DFT results

GdMgAg (P-62m), neutral point defect V_{Mg}, Mg-rich by DFT (r2SCAN) (remark: ends as Ag on Mg's site beside a vacancy of Ag) => unrelaxed formation energy 1.57 eV, change of net moment 0.3 μB
Ba2Gd2O5 (P4mm) by DFT (r2SCAN) => formation energy -3.21 eV per atom
LaSc0.5Ti0.5O3 (Pnma), random alloy by r2SCAN+U => mixing energy 3.5 meV/atom, interaction parameter 0.069 eV per shared site, net spin moment 0.00 μB/atom, density 5.98 g/cm³, volume above Vegard's law 0.0 %
Li3RhH6 (Pnma), (101) slab, top layer H (out of LiH), then Li, Li (out of LiH) and 2 H, from the bulk band edges by DFT (r2SCAN) => electron affinity 2.65 eV
Mn2CoGa (Imm2), (001) slab, top layer Ga, then Mn and, on the other side, top layer MnCo, then Mn by DFT (r2SCAN) => mean surface energy 1.84 J/m², mean tensile surface stress averaged over directions 1.6 N/m
Ba4La3F17 (P1), point defect Y_{Ba}, site 1a at 0.43 0.84 0.7 by hybrid DFT (HSE06) => transition level above valence band (+1/0) 7.33 eV, transition level below conduction band (+1/0) 0.95 eV, transition level above valence band (0/-1) 7.36 eV, transition level below conduction band (0/-1) 0.91 eV
Ca3SeS2 (P-3m1), point defect V_{Se}, in the growth that favours it most by r2SCAN with HSE06 band edges (remark: further charges may be stable) => formation energy with Fermi level at valence band top (charge +2) -3.75 eV, formation energy with Fermi level at valence band top (charge +1) -2.23 eV, formation energy with Fermi level at valence band top (charge 0) 0.35 eV
Ba4WN4Cl2 (P2_1/m), (100) slab, top layer half a plane of Ba, then N, from the bulk band edges by r2SCAN+rVV10 => electron affinity 0.28 eV
zirconium(IV) molybdate (ZrMo2O8) (C2/m), point defect Co_{Zr} by r2SCAN+rVV10 with HSE06 band edges (remark: further charges may be stable) => transition level above valence band (-1/-2) 2.53 eV, transition level below conduction band (-1/-2) 1.75 eV
CsEuS2 (R-3m), (10-11) slab, top layer half a plane of Cs, then S by r2SCAN+rVV10 => outer atoms move out from slab middle (Cs) 0.21 Å
YRu2RhB2 (Cmmm), (001) slab, top layer half a plane of YB2, then Ru2Rh by DFT (r2SCAN) => work function 3.41 eV
KTP-type RTP, point defect V_{O}, site 4a at 0.22 0.55 0.68 by r2SCAN with HSE06 band edges (remark: further charges may be stable) => transition level above valence band (+2/+1) 3.61 eV, transition level below conduction band (+2/+1) 1.18 eV
HfSiO4 (I41/amd), P on Si's site next to Y on Hf's site by hybrid DFT (HSE06) => metastable transition level above valence band (0/-1) 6.91 eV, metastable transition level below conduction band (0/-1) 0.33 eV, metastable transition level above valence band (-1/-2) 5.03 eV, metastable transition level below conduction band (-1/-2) 2.21 eV
GaAl3O6 (R-3), Ga on Al's site, site 6c at 0 0 0.43, in the growth that favours it most by r2SCAN with HSE06 band edges => formation energy with Fermi level at valence band top (charge 0) 0.14 eV, formation energy with Fermi level at valence band top (charge -2) 14.84 eV
CuGa0.5Al0.5Te2 (I-42d), random alloy by r2SCAN+rVV10 => mean nearest neighbour distances (Al–Te) 2.63 Å, mean nearest neighbour distances (Ga–Te) 2.64 Å
A-type lanthanum sesquioxide, point defect N_{O} by PBE0 (remark: the host may rearrange around N_O(+2); N_O(+3) may not be converged) => metastable transition level above valence band (+3/+2) 1.98 eV